With LAK on r2SCAN geometries, we obtain for an O atom (of a hydroxyl; neighbours In at 2.16 Å (which has 6 O), In at 2.25 Å (6 O), Zn at 2.26 Å (5 O), Zn at 2.45 Å (5 O); H at 0.969 Å; 0.97 Å from the defect) at interstitial H (charge +1; as a hydroxyl; nearest metals In at 2.5 Å, Zn at 2.5 Å, Zn at 2.7 Å, Zn at 2.7 Å and In at 2.7 Å) in amorphous InGaZnO4 (cooled at 270 K/ps) (remark: such values missed their lab check; a learned potential made the glass) a ¹⁷O quadrupole coupling C_Q (eQV_zz/h) of -6.41 MHz and a ηQ of 0.34.